First-principles data

1. the gas-phase dissociative electron attachment e⁻ + MoOS2 → MoOS⁻ + S: r2SCAN-D4//ωB97X-D3(BJ) (remark: not checked against measurements) thermodynamic threshold (T = 0 K) 2.07 eV
2. gas-phase dissociative electron attachment e⁻ + WF6(PMe3) → WF6⁻ + PMe3: r2SCAN-D4//ωB97X-D3(BJ) (remark: not checked against measurements) thermodynamic threshold (T = 0 K) -2.00 eV
3. gas-phase dissociative electron attachment e⁻ + SiH(NHtBu)2 → SiH(NHtBu)⁻ + NHtBu: B2GP-PLYP-D3(BJ)//ωB97X-D3(BJ) (remark: not checked against measurements) thermodynamic threshold (T = 0 K) 2.57 eV
4. gas-phase ion-pair formation e⁻ + HMe-amd → CH3NHC(CH3)NCH2⁺ + H⁻ + e⁻, parent molecule: N,N'-dimethylacetamidine: r2SCAN-D4//ωB97X-D3(BJ) (remark: not checked against measurements) thermodynamic threshold (T = 0 K) 8.56 eV